{"compound": "the reaction Rh(PF3)2* + AlH3Cl* → RhH(PF3)2* + AlH2Cl* on Rh(111)", "method": "r2SCAN+rVV10//rev-vdW-DF2", "remark": "this method puts whole depositions too far uphill; a bond is so stretched that an adsorbate may be little more than its pieces; a ligand is bound by another atom than usual; the slab's lower magnetic state isn't used", "reaction energy (each species adsorbed separately) [eV]": -0.22}